DFT results

FrInO2 (space group I-42d), uniaxial strain ∥ [100]: -2%
functional: DD-r2SCANH
calculated smallest valence-to-conduction band gap at the same k-point: 4.359 eV

ordered Ga0.5Al0.5N (space group Pmn21)
functional: LMBJ
calculated smallest valence-to-conduction band gap at the same k-point: 4.082 eV

CaTl2I4 (space group C2/m), at 2 GPa
functional: DFT (PBEsol)
calculated smallest valence-to-conduction band gap at the same k-point: 2.643 eV

SrPtO3 (space group P63mc)
functional: LMBJ
calculated smallest valence-to-conduction band gap at the same k-point: 3.421 eV

ferroelectric LiNbO3 (space group R3c)
functional: BLYP
calculated smallest valence-to-conduction band gap at the same k-point: 3.315 eV
measured: smallest direct gap 4.0 eV (single crystal, 298 K, direct transition)

AgCuCdSnS4 (space group I-4)
functional: DFT (r2SCAN)
calculated smallest valence-to-conduction band gap at the same k-point: 0.334 eV

Ba2AgSb (space group Fm-3m)
functional: hybrid DFT (HSE06)
calculated smallest valence-to-conduction band gap at the same k-point: 0.936 eV

Zr2Pt2GePb (space group R3m)
functional: hybrid DFT (HSE06)
calculated smallest valence-to-conduction band gap at the same k-point: 1.718 eV

ordered Cs0.5KRb0.5AuP (space group Pm), (001) in-plane biaxial strain of +2%
functional: DFT (LDA)
calculated smallest valence-to-conduction band gap at the same k-point: 0.836 eV

stannite Cu2HgSiTe4 (space group I-42m), +0.8% uniaxial strain along [100]
functional: evGW0@r2SCAN
calculated smallest valence-to-conduction band gap at the same k-point: 0.487 eV

AlB2N3 (space group I-4m2), -0.5% biaxial strain in the (001) plane
functional: RS-DDH
calculated smallest valence-to-conduction band gap at the same k-point: 5.492 eV

Cs2RbTlCl4 (space group I4/mmm)
functional: SCAN+rVV10
calculated smallest valence-to-conduction band gap at the same k-point: 4.249 eV

geikielite (magnesium titanate) (space group R-3)
functional: LDA (VWN)
calculated smallest valence-to-conduction band gap at the same k-point: 3.605 eV
measured: band gap 3.7 eV (298 K)

Sb2OSe2 (space group C2/m)
functional: DFT (LDA)
calculated smallest valence-to-conduction band gap at the same k-point: 0.602 eV

ordered PbHgSe1.5Te0.5 (space group R3m)
functional: PBEsol+D3
calculated smallest valence-to-conduction band gap at the same k-point: 0.972 eV

PbBiO2F (space group P21/m)
functional: DFT (PBEsol)
calculated smallest valence-to-conduction band gap at the same k-point: 2.432 eV

B2NP (space group Pmn21), -2.25% uniaxial strain along [010]
functional: r2SCAN0
calculated smallest valence-to-conduction band gap at the same k-point: 2.478 eV

c-Zr3N4 (space group I-43d), +1% biaxial strain in the (001) plane
functional: DFT (PBEsol)
calculated smallest valence-to-conduction band gap at the same k-point: 0.579 eV
measured: unstrained Zr3N4 (cubic Th3P4 type, I-43d): band gap 1.6 eV (direct; spectroscopy combined with theory, soft X-ray spectroscopy)

SnSi5 (space group P3m1), (0001) in-plane biaxial strain of +3%
functional: DFT (r2SCAN)
calculated smallest valence-to-conduction band gap at the same k-point: 0.426 eV

Sn5CdS6 (space group C2/m)
functional: DFT (r2SCAN)
calculated smallest valence-to-conduction band gap at the same k-point: 0.537 eV

tetragonal PbTiO3 (space group P4mm), +2% biaxial strain in the (100) plane
functional: hybrid DFT (HSE06)
calculated smallest valence-to-conduction band gap at the same k-point: 3.850 eV

Ba3La4O9 (space group R3)
functional: DFT (LDA)
calculated smallest valence-to-conduction band gap at the same k-point: 2.742 eV

AgAlO2 (space group P63/mmc), +2% biaxial strain in the (0001) plane, other dimensions held
functional: hybrid DFT (HSE06)
calculated smallest valence-to-conduction band gap at the same k-point: 4.100 eV

ZnO (zinc oxide) (space group P3m1)
functional: QSGW
calculated smallest valence-to-conduction band gap at the same k-point: 3.838 eV
measured: ZnO (wurtzite, P63mc): band gap 3.37 eV (bulk)

KBa2BiO5 (space group Immm)
functional: evGW@r2SCAN
calculated smallest valence-to-conduction band gap at the same k-point: 3.770 eV

BaZnO2 (barium zincate) (space group Cmcm), (010) in-plane biaxial strain of +3%
functional: hybrid DFT (HSE06)
calculated smallest valence-to-conduction band gap at the same k-point: 3.685 eV

ordered Si0.5Sn0.25Ge0.25 (space group Cc), uniaxial strain ∥ [001]: +2%
functional: MS-PBEl
calculated smallest valence-to-conduction band gap at the same k-point: 0.886 eV

InAl3SbAs3 (space group P3m1), +3% biaxial strain in the (10-10) plane
functional: DD-RSH-CAM
calculated smallest valence-to-conduction band gap at the same k-point: 0.775 eV

ordered Sn0.75Ge0.25O2 (space group P-4m2), P = 2.5 GPa
functional: WC
calculated smallest valence-to-conduction band gap at the same k-point: 1.845 eV

Zn3SSe2 (space group I-4m2), +2.4% biaxial strain in the (001) plane
functional: evGW0@r2SCAN
calculated smallest valence-to-conduction band gap at the same k-point: 2.806 eV

Ga2GeTe (space group I-42d)
functional: optB88-vdW
remark: doubtful: the gap is so narrow that the bands may be crossed or inverted
calculated smallest valence-to-conduction band gap at the same k-point: 0.105 eV

SrLiSb (space group P-6m2)
functional: HISS+SOC
calculated smallest valence-to-conduction band gap at the same k-point: 1.689 eV
mh* (harmonic average over directions): 0.361 m_e
arithmetic mean of the Voigt and Reuss shear moduli: 24.53 GPa
Young's modulus E in the Hill approximation: 59.41 GPa
C11: 82.38 GPa
C12: 19.22 GPa